HSE predicts that PbHg4SeTe4 [R3m] has a calculated band gap of 0.21 eV. PET-OMAD-S (machine-learned potential) predicts that Sn4ZnTe5 [I4/mmm] has a min. optical phonon freq. at Γ (imag. as negative) of -74.41 1/cm. GGA-PBE predicts that Be4Se3S5 [P1] has an electron effective mass m* of 0.38 m0. PBE+U gives Eu7Tl3C2 [Cmmm] a net spin moment of 4.25 μB/atom.